Simulation summary

CoHg$_4$Ag$_8$Ge$_3$O$_{16}$ in C2 was studied in r²SCAN, where its theoretical density equals 7.54 g/cc, its formation energy ΔE$_{cp}$ relative to the most competing phases equals 97 meV per atom and its atomization energy per atom equals 3.41 eV per atom.
In the lab, NiAl2O4 (cubic, Fd-3m) shows a density of 4.45 g/cm³ (theoretical density). inverse spinel nickel(II) aluminate in Imma was studied in HSE, where its calculated minimum direct energy gap equals 5.08 eV, its theoretical density equals 4.53 g/cc and its formation energy ΔE$_{cp}$ relative to the most competing phases equals 19 meV per atom.